Calculated properties

When water attack on Si(OH)<sub>2</sub>F-OH with Si–O bond rupture under aqueous conditions (+3 explicit H2O, pure H2O, associative) is calculated with LC-ωPBE-D3(BJ)/SMD//B3LYP-D4 (remark: this method missed its lab check), the effective activation Gibbs energy at 25 °C (maximum rise above the lowest preceding minimum, reactants included) is 56.1 kJ mol⁻¹ and the log10 of the Eyring rate constant per bond (s⁻¹) in pure water at 25 °C is 3.0. When HF-mediated Al–O bond scission in the Al₂O₃ model cluster AlCl₂(H₂O)-OAl(OH)₂(H₂O) in water (pathway with the entering group first bound to the metal, at 1 M etchant with 3 more explicit waters) is calculated with ωB97M-V/C-PCM//B3LYP-D4 (remark: this method missed its lab check; the metal has fewer neighbors than in many solids, so may react far more easily than its film; the metal may hold too few waters; ωB97M-V's barriers on metals are below measured ones; forms with a further bridge, which can be much lower, were left out), the effective activation Gibbs energy at 25 °C (maximum rise above the lowest preceding minimum, reactants included) is 53.8 kJ mol⁻¹ and the lg(k/s⁻¹) per bond from Eyring theory at 25 °C and c(etchant) = 1 mol/L is 3.4. When the Ga(OH)<sub>2</sub>(H<sub>2</sub>O)-AsH<sub>2</sub> + H<sub>2</sub>O<sub>2</sub> reaction in water (Ga–As bond oxidation, cluster model of GaAs) (3 extra explicit H2O, [etchant] = 1 M, one-step oxidation, not the lowest path found) is calculated with DLPNO-CCSD(T)/CBS//B3LYP-D4 plus ωB97M-V/SMD solvation (remark: this method missed its lab check; the metal has fewer neighbors than in many solids, so may react far more easily than its film; the metal may hold too few waters; ωB97M-V's barriers on metals are below measured ones), the effective activation Gibbs energy at 25 °C (maximum rise above the lowest preceding minimum, reactants included) is 109.5 kJ mol⁻¹. We ran PBE0-D3(BJ)/SMD//B3LYP-D4 on the aqueous cleavage of the Ge-O bond of Ge(OH)3-OSiH3 (a cluster model of SiGe's oxide) by F⁻ (no further explicit waters, etchant at 1 mol/L, associative path) (remark: this method missed its lab check; with so few waters the barrier may be far off) and found that its effective activation Gibbs energy at 25 °C (maximum rise above the lowest preceding minimum, reactants included) is 64.3 kJ mol⁻¹ and its lg(k/s⁻¹) per bond from Eyring theory at 25 °C and c(etchant) = 1 mol/L is 1.5. We ran LC-ωPBE-D3(BJ)/SMD//B3LYP-D4 on F⁻-induced Si–Si bond scission in the silicon model cluster SiF<sub>3</sub>–SiH(SiH<sub>3</sub>)<sub>2</sub> in water (3 additional explicit H₂O, etchant at 1 mol L⁻¹, alternative pathway (associative) rather than the lowest found) (remark: this method missed its lab check; rough, as a constrained structure stands in for a saddle) and found that its effective activation Gibbs energy at 25 °C (maximum rise above the lowest preceding minimum, reactants included) is 77.2 kJ mol⁻¹.